HSE06@PBE predicts that ordered LiTa₀.₅Nb₀.₅O₃ [R3, No. 146] ((0001) plane strained biaxially by +1.2%) has a computed band gap of 5.41 eV. DFT (LDA) gives ScB₃N₄ [Imm2, No. 44] (external pressure of 3 GPa) a computed band gap of 1.03 eV. DFT (PBE) gives Ba₂HgB₂O₆ [R-3m, No. 166] (external pressure of 4 GPa) a computed band gap of 1.75 eV. DFT (PBE) predicts that Li₂VOsO₆ [R3, No. 146] (with the lattice vectors of Li₂NbOsO₆) has a computed band gap of 0.00 eV.